When NaSi2O4(OH)·H2O (Fdd2, orthorhombic) is calculated with an optimally tuned hybrid, the theoretical energy band gap is 9.26 eV. We ran r2SCAN+U on Ba3Ni3ReO12 (Cm) and found that its net spin moment is 0.00 μ_B/atom. When EuSiF6 (P-31c) is calculated with r2SCAN+U, with Eu²⁺ and U = 5 eV, the position of the lowest unoccupied 4f level (r2SCAN+U) is 15.1 eV and the position of the highest occupied 4f level (r2SCAN+U) is 4.2 eV. We ran r2SCAN+rVV10 on MnCuP2S6 (C2, monoclinic) and found that its largest local moment is 4.17 μ_B, its Js is 0.00 T and its FM stabilisation energy against the most favourable competing order is -12 meV per magnetic atom.